DFT results

1. YMg2SnN (yttrium magnesium tin nitride) in P4/mmm: DFT-r2SCAN interband ε_2 at 3 eV 15, interband ε_2 at 5 eV 7.4
2. ordered Ag3Ga0.5Al0.5 in R-3: DFT-r2SCAN interband ε_2 at 3 eV 6.9, interband ε_2 at 5 eV 4.0
3. Sc6SiTe3Se2 in C2/m: DFT-r2SCAN interband ε_2 at 3 eV 6.9, interband ε_2 at 5 eV 8.0
4. LaY4Al5 intermetallic in P4/mmm: DFT-r2SCAN interband ε_2 at 0.5 eV 22, interband ε_2 at 0.75 eV 16, interband ε_2 at 1 eV 22, interband ε_2 at 1.25 eV 34, interband ε_2 at 1.5 eV 39, interband ε_2 at 2 eV 31
5. CaY3Rh4 intermetallic in P4/mmm: DFT-r2SCAN interband ε_2 at 0.5 eV 44, interband ε_2 at 0.75 eV 38, interband ε_2 at 1 eV 33, interband ε_2 at 1.25 eV 19, interband ε_2 at 1.5 eV 13, interband ε_2 at 2 eV 8.5
6. BaCa2Pt intermetallic in Cmcm: DFT-r2SCAN interband ε_2 at 0.5 eV 47, interband ε_2 at 0.75 eV 37, interband ε_2 at 1 eV 29, interband ε_2 at 1.25 eV 23, interband ε_2 at 1.5 eV 16, interband ε_2 at 2 eV 9.0
7. Ca3GaN (calcium gallium nitride) in Pm-3m: DFT-r2SCAN interband ε_2 at 0.5 eV 24, interband ε_2 at 0.75 eV 10, interband ε_2 at 1 eV 6.4, interband ε_2 at 1.25 eV 4.8, interband ε_2 at 1.5 eV 4.9, interband ε_2 at 2 eV 4.7
8. Mg5Ir2 intermetallic in P6_3/mmc: DFT-r2SCAN interband ε_2 at 3 eV 12, interband ε_2 at 5 eV 4.6
9. Nd5Ge3C in P63/mcm: DFT-r2SCAN interband ε_2 at 3 eV 10, interband ε_2 at 5 eV 11
10. YbTi2Al20 intermetallic in Fd-3m: DFT-r2SCAN interband ε_2 at 3 eV 17, interband ε_2 at 5 eV 7.2
11. Sr3Ir4In4 intermetallic in I-43m: DFT-r2SCAN interband ε_2 at 3 eV 10, interband ε_2 at 5 eV 5.4
12. LaCuAl4 in Cmcm: DFT-r2SCAN interband ε_2 at 3 eV 16, interband ε_2 at 5 eV 7.1
13. IrAu8 intermetallic in I4/mmm: DFT-r2SCAN interband ε_2 at 0.5 eV 38, interband ε_2 at 0.75 eV 30, interband ε_2 at 1 eV 44, interband ε_2 at 1.25 eV 37, interband ε_2 at 1.5 eV 38, interband ε_2 at 2 eV 15
14. TaNb6W5 intermetallic in Immm: DFT-r2SCAN interband ε_2 at 0.5 eV 54, interband ε_2 at 0.75 eV 25, interband ε_2 at 1 eV 21, interband ε_2 at 1.25 eV 20, interband ε_2 at 1.5 eV 21, interband ε_2 at 2 eV 19
15. ordered LaIn0.8Ga0.2 in P4/mmm: DFT-r2SCAN interband ε_2 at 0.5 eV 23, interband ε_2 at 0.75 eV 42, interband ε_2 at 1 eV 50, interband ε_2 at 1.25 eV 43, interband ε_2 at 1.5 eV 33, interband ε_2 at 2 eV 23
16. HfNi2ZnSb2 (hafnium nickel zinc antimonide) in I-42d: DFT-r2SCAN interband ε_2 at 0.5 eV 3.0, interband ε_2 at 0.75 eV 8.1, interband ε_2 at 1 eV 10, interband ε_2 at 1.25 eV 15, interband ε_2 at 1.5 eV 18, interband ε_2 at 2 eV 17
17. BaIr2Al5 intermetallic in Immm: DFT-r2SCAN interband ε_2 at 3 eV 7.6, interband ε_2 at 5 eV 7.0
18. LaNiGa2Al4 intermetallic in P4/mmm: DFT-r2SCAN interband ε_2 at 3 eV 22, interband ε_2 at 5 eV 8.1
19. Ca2Rh5Ga2Ge (calcium rhodium gallium germanide) in P4/mbm: DFT-r2SCAN interband ε_2 at 0.5 eV 48, interband ε_2 at 0.75 eV 38, interband ε_2 at 1 eV 25, interband ε_2 at 1.25 eV 20, interband ε_2 at 1.5 eV 20, interband ε_2 at 2 eV 18
20. La2ScIn intermetallic in I4/mmm: DFT-r2SCAN interband ε_2 at 0.5 eV 72, interband ε_2 at 0.75 eV 45, interband ε_2 at 1 eV 37, interband ε_2 at 1.25 eV 30, interband ε_2 at 1.5 eV 30, interband ε_2 at 2 eV 26
21. PtAuZn2 intermetallic in I4/mmm: DFT-r2SCAN interband ε_2 at 0.5 eV 41, interband ε_2 at 0.75 eV 21, interband ε_2 at 1 eV 15, interband ε_2 at 1.25 eV 13, interband ε_2 at 1.5 eV 11, interband ε_2 at 2 eV 7.4
22. La3RuAl intermetallic in P-1: DFT-r2SCAN interband ε_2 at 3 eV 15, interband ε_2 at 5 eV 7.4
23. HoMn2 intermetallic in Fd-3m: DFT-r2SCAN interband ε_2 at 3 eV 11, interband ε_2 at 5 eV 6.5
24. Sc3Rh2Ga9 intermetallic in Immm: DFT-r2SCAN interband ε_2 at 3 eV 16, interband ε_2 at 5 eV 12
25. molybdenum iron boride in Immm: DFT-r2SCAN interband ε_2 at 0.5 eV 71, interband ε_2 at 0.75 eV 53, interband ε_2 at 1 eV 50, interband ε_2 at 1.25 eV 40, interband ε_2 at 1.5 eV 38, interband ε_2 at 2 eV 26
26. Ti3C2O in C2/m: DFT-r2SCAN interband ε_2 at 3 eV 10, interband ε_2 at 5 eV 9.8
27. Y5Sn2Si2 in Cmce: DFT-r2SCAN interband ε_2 at 0.5 eV 29, interband ε_2 at 0.75 eV 31, interband ε_2 at 1 eV 28, interband ε_2 at 1.25 eV 21, interband ε_2 at 1.5 eV 18, interband ε_2 at 2 eV 13
28. Sc2FePdC (scandium iron palladium carbide) in P4/mmm: DFT-r2SCAN interband ε_2 at 3 eV 11, interband ε_2 at 5 eV 8.0
29. ZrRuPtZn intermetallic in F-43m: DFT-r2SCAN interband ε_2 at 0.5 eV 63, interband ε_2 at 0.75 eV 53, interband ε_2 at 1 eV 45, interband ε_2 at 1.25 eV 41, interband ε_2 at 1.5 eV 32, interband ε_2 at 2 eV 15
30. Tm2OsB6 (thulium osmium boride) in Pbam: DFT-r2SCAN interband ε_2 at 3 eV 15, interband ε_2 at 5 eV 9.9
31. VCrRuGe (vanadium chromium ruthenium germanide) in F-43m: DFT-r2SCAN interband ε_2 at 0.5 eV 20, interband ε_2 at 0.75 eV 22, interband ε_2 at 1 eV 21, interband ε_2 at 1.25 eV 23, interband ε_2 at 1.5 eV 15, interband ε_2 at 2 eV 25
32. pyrite cobalt disulphide: DFT-r2SCAN interband ε_2 at 3 eV 14, interband ε_2 at 5 eV 7.0